Task: estimate the HSE06 result for a Si dangling bond (backed by three Si) with added F near the interface of SiO2 on Si(001) (model 3) (0.9 Å into the Si from interface 2) (remark: one site in one model; shallow levels aren't counted; a lower structure may be missing).
Answer: q for all EF within the Si band gap 0.00 e